Q: What does r2SCAN give for tetragonal Zr2PdPtCu2In2 [#115]?
A: The B_0 is 147 GPa.

Task: estimate the r2SCAN result for monoclinic Co2Rh [#8].
Answer: magnetic moment per atom 1.53 μB/atom